First-principles data

Crystal, Method, Remark, "Upper-bound log10 k(p→∞) at 200 °C, with k in s⁻¹", "Upper-bound log10 k(p→∞) at 300 °C, with k in s⁻¹", "Upper-bound log10 k(p→∞) at 400 °C, with k in s⁻¹"
gas-phase reaction BiCl2(NHtBu) → BiCl2 + NHtBu, a collision-limit estimate on ωB97M(2)//PBE0-D3(BJ), not checked against measurements, -5.3, -0.9, 2.2